First-principles data

Calculations on monoclinic vanadium molybdenum carbide (V3Mo3C5) in No. 8 (spin-orbit: if heavy) with linear response in r2SCAN yield a λ of 0.50.

Calculations on cubic molybdenum iridium germanide (Mo6IrGe) in No. 200 with linear response in r2SCAN yield a λ of 0.41.

With linear response in r2SCAN, we obtain for tetragonal Sc4GeS3 in No. 139 a λ of 0.33.

Calculations on GaTi3C2 MAX phase with linear response in r2SCAN yield a λ of 0.23.